Task: estimate the AM05 result for a (101̄0)-oriented surface of hexagonal Ti₃In₃Al₂ (space group P6̄2m, No. 189) (6.4 Å thick film).
Answer: work function φ 3.43 eV